Computed values

Calculations on ScRhAl (Pnma) with r2SCAN yield an ε″ (interband, 0.5 eV) of 68, an ε″ (interband, 0.75 eV) of 49, an ε″ (interband, 1 eV) of 41, an ε″ (interband, 1.25 eV) of 32, an ε″ (interband, 1.5 eV) of 23 and an ε″ (interband, 2 eV) of 18.
Calculations on Sc2MgRh4Ga (P4/mmm) with r2SCAN yield an ε″ (interband, 3 eV) of 10 and an ε″ (interband, 5 eV) of 12.
Calculations on ordered Ga0.2Al0.8 (R-3m) with r2SCAN yield an ε″ (interband, 3 eV) of 6.5 and an ε″ (interband, 5 eV) of 1.2.
Calculations on ZrNb2Al (Cmcm) with r2SCAN yield an ε″ (interband, 0.5 eV) of 99, an ε″ (interband, 0.75 eV) of 61, an ε″ (interband, 1 eV) of 36, an ε″ (interband, 1.25 eV) of 33, an ε″ (interband, 1.5 eV) of 27 and an ε″ (interband, 2 eV) of 20.
With r2SCAN, we obtain for SrMg5In6 (Cmmm) an ε″ (interband, 3 eV) of 9.0 and an ε″ (interband, 5 eV) of 1.7.
Calculations on K3AgTe4 (Immm) with r2SCAN+rVV10 yield an ε″ (interband, 0.5 eV) of 0.14, an ε″ (interband, 0.75 eV) of 1.4, an ε″ (interband, 1 eV) of 1.3, an ε″ (interband, 1.25 eV) of 0.49, an ε″ (interband, 1.5 eV) of 0.52 and an ε″ (interband, 2 eV) of 3.7.
Calculations on Sr2Pd3AgIn4 (P-4m2) with r2SCAN yield an ε″ (interband, 0.5 eV) of 66, an ε″ (interband, 0.75 eV) of 49, an ε″ (interband, 1 eV) of 35, an ε″ (interband, 1.25 eV) of 27, an ε″ (interband, 1.5 eV) of 17 and an ε″ (interband, 2 eV) of 11.
With r2SCAN, we obtain for La2Ru2In (C2/c) an ε″ (interband, 0.5 eV) of 38, an ε″ (interband, 0.75 eV) of 32, an ε″ (interband, 1 eV) of 32, an ε″ (interband, 1.25 eV) of 31, an ε″ (interband, 1.5 eV) of 29 and an ε″ (interband, 2 eV) of 25.
Calculations on La2Cu7Zn3 (P2/m) with r2SCAN yield an ε″ (interband, 3 eV) of 9.9 and an ε″ (interband, 5 eV) of 7.8.
Calculations on RhPdP (Pnma) with r2SCAN yield an ε″ (interband, 3 eV) of 16 and an ε″ (interband, 5 eV) of 9.4.
With r2SCAN, we obtain for La3YAl4 (P4/mmm) an ε″ (interband, 3 eV) of 12 and an ε″ (interband, 5 eV) of 4.7.
Calculations on NiRu3As8 (P2/m) with r2SCAN yield an ε″ (interband, 3 eV) of 18 and an ε″ (interband, 5 eV) of 14.